When In₄Al₃GaSe₁₂ (space group R3, rhombohedral) is calculated with HSE03, the computed largest Eg near the Fermi energy is 0.390 eV and the computed HOMO-LUMO gap is 0.390 eV. When a neutral Zn interstitial in ZnO (space group F-43m) (32-atom cell) is calculated with GGA-PBE, the computed largest Eg near the Fermi energy is 0.427 eV and the computed HOMO-LUMO gap is 0.000 eV. Experimentally, undoped ZnO (zinc blende, F-43m) has a band gap of 3.27 eV. When CoTiO3 (space group R-3) is calculated with GGA-PBEsol (remark: doubtful: it includes the strain energy of another functional's geometry), the formation energy is -2.1 eV atom⁻¹. As measured, CoTiO3 (R-3) has a formation enthalpy of -1207 kJ/mol, or -2.5027 eV/atom (298 K). We ran GGA-PBE on cubic gallium monophosphide and found that its computed largest Eg near the Fermi energy is 1.683 eV and its computed HOMO-LUMO gap is 1.683 eV. Experiment gives it a band gap of 2.2 eV (zincblende, 300 K). When a (010)-oriented BaNCSCl surface (space group P2₁/m, monoclinic) (4.6 Å film) is calculated with r²SCAN, the mean nearest-neighbour (NN) spacing is 1.948 Å, the film thickness measured between the outermost atomic centers is 3.981 Å and the closest atom–atom distance is 1.177 Å. We ran DFT-LDA on a neutral Ag antisite on the In site in Cu3Au-type Ag₃In (32-atom cell) (remark: doubtful: the k-mesh, or the interpolation on it, may be too coarse) and found that its average DOS within approximately ±0.4 eV of the Fermi level is 0.286 states/eV per atom. We ran DFT-LDA on a (112̄0)-oriented rhombohedral elemental bismuth surface (11.5 Å film) and found that its work function Φ is 4.3 eV. Experimentally, Bi (A7, R-3m) has a work function of 4.36 eV (photoelectric). When Ta₂NbMoC₃ (space group Pm, monoclinic) is calculated with GGA-PBEsol, the average DOS within approximately ±0.4 eV of the Fermi level is 0.369 states/eV per atom and the mixing energy relative to Ta₂Nb₂C₃ and Ta₂Mo₂C₃ in the R3m structure is -8.186 meV per atom. We ran r²SCAN on an I substitutional on Te (next to 2 Ag and 4 Sc) in NaAgSc₂Te₄ (space group P4/mmm, tetragonal) (1 in 16) and found that its unit-cell parameter a is 6.024 Å, its unit cell dimension c is 5.928 Å, its ⟨dNN⟩ (dopant site, 6-fold coordination) is 3.149 Å and its change in average atomic volume is 0.977 %. We ran optB86b-vdW on a (101̄1)-oriented rhombohedral elemental antimony surface (3.6 Å film) and found that its electron affinity (EA) is 4.8 eV. When the (001) surface of ThGeO4 (space group I41/a) (8.6 Å film) is calculated with DFT-LDA (remark: doubtful: it includes the strain energy of another functional's geometry), the specific surface energy is 1.2 J/m^2. When a P substitutional on C (next to 3 Ta and 3 Ti) in Ta₂TiC₃ (space group P3̄m1, trigonal) (1 in 12) is calculated with GGA-PBEsol, the average DOS within approximately ±0.4 eV of the Fermi level is 0.335 states/eV per atom. When a neutral vacancy on the C sublattice (next to 1 Hf, 2 Nb and 3 Ta) in HfTa₂NbC₄ (space group C2/m, monoclinic) (32-atom cell, from the pure elements) is calculated with GGA-PBEsol, the defect formation energy is 0.5 eV. When a Ga substitutional on Cd (next to 1 S and 3 Se) in Cd₂SSe (space group P3m1, trigonal) (1 in 18) is calculated with GGA-PBEsol, the energy of substitution is 0.6 eV. We ran BLYP on a (101̄0) slab of MoN (molybdenum mononitride) (space group P6₃/mmc, hexagonal) (12.3 Å film) and found that its work function Φ is 4.3 eV. As measured, MoN (phase not stated) has a work function of 5.33 eV (capacitor top electrode material). We ran r²SCAN on a (001)-oriented W₃Mo₂ surface (space group C2/m, monoclinic) (14.9 Å film) and found that its work function Φ is 3.8 eV. When Ba₂SrPbTi₄O₁₂ (space group Cm, monoclinic) is calculated with PBEsol+U (remark: doubtful), the hole eff. mass (directional harmonic avg.) is 1.219 m₀ and the mixing energy relative to BaSrTi₂O₆ and BaPbTi₂O₆ in the Cm structure is -0.070 meV per atom. When a (111) slab of Co (cobalt metal) (space group Fm3̄m, cubic) (10.0 Å film) is calculated with WC, the work function Φ is 4.1 eV. Experiment gives Co (fcc, Fm-3m) a work function of 5 eV. When a (001)-oriented Nb₄CrN₅ surface (space group I4/mmm, tetragonal) (11.0 Å film) is calculated with vdW-DF-cx (remark: not the ground state; doubtful: it includes the strain energy of another functional's geometry), the specific surface energy is 1.5 J/m^2. When a (112̄0)-oriented Pb₃SSeTe surface (space group P3m1, trigonal) (6.5 Å film) is calculated with r²SCAN (remark: doubtful: it includes the strain energy of another functional's geometry), the specific surface energy is 0.5 J/m^2. When a (010)-oriented Al₂GaP₂As surface (space group Imm2, orthorhombic) (17.6 Å film) is calculated with HSE06@PBE, the electron affinity (EA) is 4.1 eV. We ran MACE-MPA-0 (machine-learned potential) on a (010)-oriented TiTaAl₆ surface (space group C2/m, monoclinic) (5.7 Å film) and found that its specific surface energy is 1.9 J/m^2. We ran HSEsol on a free-standing 2D crystal of GeSb₂Te₄ (GST-124) (space group R3m, rhombohedral) (1 layer) and found that its computed minimum direct energy gap is 0.650 eV. When a neutral vacancy on the N sublattice (site 2 of 4) in In₃GaN₄ (space group P3m1, trigonal) (32-atom cell) is calculated with GGA-PBE, the computed largest Eg near the Fermi energy is 0.670 eV and the computed HOMO-LUMO gap is 0.000 eV.